compound	case	theory	W-F distance at the transition state (a bond that the reaction forms) [Å]	W-F distance at the transition state (a bond that the reaction breaks, shorter of two) [Å]	W-F distance at the transition state (a bond that the reaction breaks, longer of two) [Å]	lower bound on the transition state's imaginary frequency [cm-1]
W(110) with 0.9 F per nm² on its terrace	etch step *WF2 + *F → WF3(g) (the W is an adatom, and takes F from the terrace), 1.13 nm² cell	r²SCAN+rVV10	2.91	3.13	3.81	131